| formula | system | functional | remark | result |
|---|---|---|---|---|
| Ir atom dissolved interstitially in amorphous Y₂O₃ | charge state +1, averaged over the lowest-energy site in each cell | r2SCAN | a learned potential made the glass | Bader charge of Ir 0.33 e; spin moment of the whole cell (N↑ − N↓) 0.0 μ_B |
| H₃O⁺-mediated hydrolytic cleavage of the Si–Si bond in the silicon model cluster SiHF₂-SiH₃ in aqueous acid | 3 additional explicit H₂O, etchant at 1 mol L⁻¹, alternative pathway (direct, no adduct) rather than the lowest found | ωB97M-V/C-PCM//B3LYP-D4 | this method missed its lab check; probably too high, as the hydronium must stay beside the bond | overall free-energy barrier ΔG‡ (25 °C, largest climb from the reactants or any earlier minimum) 186.5 kJ mol⁻¹ |